Simulation summary

r²SCAN+rVV10 with HSE06 band edges run on orthorhombic Hf3AlN(001) on top of tetragonal Pb2ZrTiO6(100) [perovskite (110)] (remark: this method failed a lab check: a barrier's change between two metals on one substrate) finished: p-type barrier height = 2.99 eV